First-principles data

* (101) face of α-cristobalite (SiO2) bearing 4.9 chlorine atoms per square nanometer, reaction HfCl4 → HfCl3* + Cl* (opening one of the surface's Si-O bonds), 1.63 nm² supercell: HSE06-D3(BJ)//r²SCAN+rVV10 (remark: r2SCAN+rVV10 missed its lab check on barriers) ΔE‡ (from the adsorbed state) 2.49 eV, saddle-point energy relative to the isolated reactants 2.00 eV
* gaseous TiH3, name: titanium trihydride: B2GP-PLYP-D3(BJ)//ωB97X-D3(BJ) (remark: not checked against measurements) VIE 8.80 eV, adiabatic IP (cation undergoes rearrangement) 7.01 eV, electron affinity (vertical) 0.77 eV, adiabatic electron affinity (AEA) 1.09 eV, vertical detachment energy (VDE) of the anion 1.37 eV
* SiMe3(NMe2) adsorbed on hydroxylated bixbyite In2O3(111), with 3.4 bridging OH per nm², coverage 0.56 per nm², intact: RPBE-D3//r²SCAN+rVV10 (remark: not checked against measurements) ΔE_ads (negative means binding) -0.80 eV
* the third transition state in the aqueous cleavage of the Si-N bond of Si(NHSiH3)2F-NHSiH3 (a cluster model of silicon nitride) by acid hydrolysis with H3O⁺, 3 further explicit waters, etchant at 1 mol/L, associative path; at this point: H transfer: B3LYP-D4/C-PCM interatomic distance r(Si-N) for the bond to the departing group 1.804 angstrom, imaginary frequency (absolute value) 903 cm⁻¹